DFT results

MgZn3O4 (P3m1), -0.8% biaxial strain in the (0001) plane by r2SCAN => volume 11.8 Å³/atom
Ni<sub>3</sub>SO<sub>6</sub> (R3), +0.75% biaxial strain in the (0001) plane by PBE (remark: not the ground state) => volume 9.6 Å³/atom